Calculated properties

* Mo₃W₅ (space group R32), (101̄0) surface plane, 4.1 Å thick film: EAM (force field) E_surf 2.46 J/m²
* Mg3La3AuIn2 (space group P-62m), (10-10) surface, 6.6 Å film: DFT (r2SCAN) E_surf 1.05 J/m²
* AlCuCoTa (space group F4̄3m), (110) surface plane, 4.2 Å thick film: EAM (force field) E_surf 1.46 J/m²
* RuTaHf₂ (space group P4/mmm), (110) surface plane, 11.3 Å thick film: DFT (r2SCAN) E_surf 2.18 J/m²